First-principles data

At the PBE+D3(BJ) level, W$_{2}$TiMoSe$_{8}$ (Pmm2) (at 1.5 GPa) shows a volume of 19.5 Å³/atom.
At the SevenNet-0 (machine-learned potential) level, ScFe$_{3}$Mn$_{3}$Sn$_{6}$ (P6mm) shows a volume of 17.5 Å³/atom.